Calculations on the (001) surface of ZrGeO4 [I41/a] (10.5 Å film) with GGA-PBEsol yield an electron affinity (EA) of 3.77 eV.
Calculations on a (0001)-cut slab of BiRb3 (with a thickness of about 12 Å) with GGA-PBE yield an electron affinity (EA) of 2.11 eV.
Calculations on a sheet of WMoS4 with optB88-vdW yield an electron affinity (EA) of 5.94 eV.
Calculations on the (110) surface of CaMgGe [F-43m] (14.4 Å film) with GGA-PBE yield an electron affinity (EA) of 2.99 eV.